Within r²SCAN, CuAl3P2Se2 (P-4m2) (at T = 600 K) is found to have a frequency below which heat is carried (50%) of 56 cm-1 and a frequency below which heat is carried (90%) of 230 cm-1.

BaMo2O4(PO4)2 (P2_1/c) (at T = 600 K) was studied in r²SCAN, where its frequency below which heat is carried (50%) equals 55 cm-1 and its frequency below which heat is carried (90%) equals 319 cm-1.

Bi2Mg4O9 (P-3c1) (at T = 600 K) was studied in r²SCAN, where its frequency below which heat is carried (50%) equals 62 cm-1 and its frequency below which heat is carried (90%) equals 108 cm-1.

ZnIr2Se4 (Fd-3m) (at 600 K) was studied in r²SCAN, where its frequency below which heat is carried (50%) equals 46 cm-1 and its frequency below which heat is carried (90%) equals 90 cm-1.

Sr6Se5S (C2/m) (at 300 K) was studied in r²SCAN+rVV10, where its frequency below which heat is carried (50%) equals 62 cm-1 and its frequency below which heat is carried (90%) equals 113 cm-1.

Mg2Al2Se4S (P-3m1) (at T = 300 K) was studied in r²SCAN+rVV10, where its frequency below which heat is carried (50%) equals 68 cm-1 and its frequency below which heat is carried (90%) equals 127 cm-1.

Within r²SCAN+U, molybdenum ferrite (C2/m) (at T = 600 K) is found to have a frequency below which heat is carried (50%) of 74 cm-1 and a frequency below which heat is carried (90%) of 159 cm-1.

Within r²SCAN+U, Mn3TiO8 (P63mc) (at 300 K) is found to have a frequency below which heat is carried (50%) of 80 cm-1 and a frequency below which heat is carried (90%) of 155 cm-1.

Within r²SCAN, monoclinic silicon diphosphate (P2_1/c) (at T = 300 K) is found to have a frequency below which heat is carried (50%) of 104 cm-1 and a frequency below which heat is carried (90%) of 338 cm-1.

Within r²SCAN, PbMgF6 (R-3) (at T = 600 K) is found to have a frequency below which heat is carried (50%) of 48 cm-1 and a frequency below which heat is carried (90%) of 147 cm-1.

Within r²SCAN, high-pressure clinoenstatite (MgSiO3) (C2/c) (at 300 K) is found to have a frequency below which heat is carried (50%) of 115 cm-1 and a frequency below which heat is carried (90%) of 323 cm-1.

Within r²SCAN+rVV10, ordered PtSe1.5S0.5 (P-3m1) (at T = 600 K) is found to have a frequency below which heat is carried (50%) of 58 cm-1 and a frequency below which heat is carried (90%) of 115 cm-1.

Within r²SCAN, CeOs4P12 (Im-3) (at 300 K) is found to have a frequency below which heat is carried (50%) of 56 cm-1 and a frequency below which heat is carried (90%) of 145 cm-1.

Ca6N2Se3 (R-3c) (at T = 300 K) was studied in r²SCAN, where its frequency below which heat is carried (50%) equals 59 cm-1 and its frequency below which heat is carried (90%) equals 182 cm-1.

Within r²SCAN+U, Ba4CeMn3O12 (R-3m) (at 600 K) is found to have a frequency below which heat is carried (50%) of 68 cm-1 and a frequency below which heat is carried (90%) of 318 cm-1.

Cs2LiRuCl6 (P-3m1) (at 300 K) was studied in r²SCAN+rVV10, where its frequency below which heat is carried (50%) equals 33 cm-1 and its frequency below which heat is carried (90%) equals 144 cm-1.

Within r²SCAN+U, LiNbO3-type FeScO3 (at T = 600 K) is found to have a frequency below which heat is carried (50%) of 88 cm-1 and a frequency below which heat is carried (90%) of 248 cm-1.

Within r²SCAN, Mg3Ti2O7 (Cmc2_1) (at T = 300 K) is found to have a frequency below which heat is carried (50%) of 75 cm-1 and a frequency below which heat is carried (90%) of 295 cm-1.

Within r²SCAN, La2ScVS6 (P2_1/c) (at T = 300 K) is found to have a frequency below which heat is carried (50%) of 49 cm-1 and a frequency below which heat is carried (90%) of 185 cm-1.

Within r²SCAN+U, ZnMnCr2O6 (R3) (at T = 600 K) is found to have a frequency below which heat is carried (50%) of 81 cm-1 and a frequency below which heat is carried (90%) of 246 cm-1.

Within r²SCAN+U+rVV10, Al2TiBr8 (Pnnm) (at T = 300 K) is found to have a frequency below which heat is carried (50%) of 27 cm-1 and a frequency below which heat is carried (90%) of 96 cm-1.

Sr2GaSbSe5 (Cmc21) (at 300 K) was studied in r²SCAN+rVV10, where its frequency below which heat is carried (50%) equals 35 cm-1 and its frequency below which heat is carried (90%) equals 107 cm-1.

Cu2B2SeS3 (C2) (at T = 300 K) was studied in r²SCAN, where its frequency below which heat is carried (50%) equals 48 cm-1 and its frequency below which heat is carried (90%) equals 87 cm-1.

Within r²SCAN, TiRhAs (F-43m) (at T = 600 K) is found to have a frequency below which heat is carried (50%) of 89 cm-1 and a frequency below which heat is carried (90%) of 161 cm-1.